Task: estimate the r2SCAN+rVV10 on rescaled rev-vdW-DF2 geometries result for Hf in place of one Si atom 5.4 Å below the Si-terminated C49-TiSi2(021) surface (axes a < c < b) (remark: the same calculation in rev-vdW-DF2 missed its lab check on pure metals; the real surface would probably be partly covered by its own adatoms).
Answer: substitutional formation energy E_form (Hf supplied by solid hafnium, Si removed to solid silicon) 1.28 eV

Task: estimate the RPBE on r2SCAN geometries result for substitutional nickel on an tantalum site in a-Ni₅₀Ta₅₀ (mean over sites) (remark: not checked against measurements; a learned potential made the glass; only 2 sites gave a value).
Answer: substitutional formation energy referenced to bulk Ni and bulk Ta -0.31 eV

Q: What does rev-vdW-DF2 give for Si/Ti-terminated Ti₅Si₃(0001) with one Si atom 2.6 Å below the surface replaced by Sn (remark: this method missed its lab check on pure metals)?
A: The impurity formation energy E_form for Sn in place of Si, relative to the elemental solids α-Sn and Si is 1.42 eV and the segregation energy relative to the equivalent site 5.1 Å below the surface (negative if this site is favored) is -0.04 eV.

Task: estimate the PBEsol on r2SCAN geometries result for substitutional sodium on an tantalum site in a-Ni₅₀Ta₅₀ (mean over sites) (remark: not checked against measurements; a learned potential made the glass; only 2 sites gave a value).
Answer: substitutional formation energy referenced to bulk Na and bulk Ta 2.69 eV

Q: What does r2SCAN meta-GGA give for substitutional beryllium on an tantalum site in a-TaC (mean over sites) (remark: not checked against measurements; a learned potential made the glass)?
A: The substitutional formation energy referenced to bulk Be and bulk Ta is 2.23 eV.

Task: estimate the BEEF-vdW on rescaled rev-vdW-DF2 geometries result for the CoAl(110) slab with one Sc atom substituted at the Co site 4.1 Å below its Al/Co-terminated surface (remark: the same calculation in rev-vdW-DF2 missed its lab check on pure metals).
Answer: ΔE for host + Sc(s) → host with Sc replacing one Co + Co(s, ferromagnetic) 2.10 eV

Task: estimate the RPBE on rescaled rev-vdW-DF2 geometries result for Nb in place of one Rh atom 4.3 Å below the Al/Rh-terminated RhAl(110) surface (remark: the same calculation in rev-vdW-DF2 missed its lab check on pure metals).
Answer: substitutional formation energy E_form (Nb supplied by solid niobium, Rh removed to solid rhodium) 3.10 eV

Q: What does RPBE on r2SCAN geometries give for Zr on W's site in amorphous W50Si20N30 (mean over sites) (remark: not checked against measurements; a learned potential made the glass)?
A: The substitutional formation energy referenced to bulk Zr and bulk W is -1.55 eV.

Q: What does BEEF-vdW on rescaled rev-vdW-DF2 geometries give for Al-terminated γ-TiAl(110) with one Ti atom replaced by Ir at a depth of 1.3 Å (indices of the four-atom cell) (remark: the same calculation in rev-vdW-DF2 missed its lab check on pure metals)?
A: The substitutional formation energy E_form (Ir supplied by solid iridium, Ti removed to solid titanium) is -1.01 eV and the segregation energy relative to the equivalent site 4.2 Å below the surface (negative if this site is favored) is -0.53 eV.

Q: What does rev-vdW-DF2 give for W in place of one Ti atom 0.4 Å below the Si/Ti-terminated TiSi(210) surface (axes b < c < a) (remark: this method missed its lab check on pure metals; not fully relaxed)?
A: The substitutional formation energy E_form (W supplied by solid tungsten, Ti removed to solid titanium) is 1.19 eV and the segregation energy relative to the equivalent site 5.1 Å below the surface (negative if this site is favored) is -0.20 eV.

Task: estimate the RPBE on rescaled rev-vdW-DF2 geometries result for the Pd_Cu defect 1.0 Å beneath the Al-terminated (001) surface of θ-CuAl₂ (remark: the same calculation in rev-vdW-DF2 missed its lab check on pure metals).
Answer: substitutional formation energy E_form (Pd supplied by solid palladium, Cu removed to solid copper) -1.38 eV and segregation energy relative to the equivalent site 3.5 Å below the surface (negative if this site is favored) -0.16 eV

Task: estimate the r2SCAN+rVV10 on rescaled rev-vdW-DF2 geometries result for one Pd atom filling a single Si vacancy 2.1 Å beneath the Sc-terminated (010) facet of ScSi (axes c < a < b) (remark: the same calculation in rev-vdW-DF2 missed its lab check on pure metals).
Answer: substitutional formation energy E_form (Pd supplied by solid palladium, Si removed to solid silicon) 0.31 eV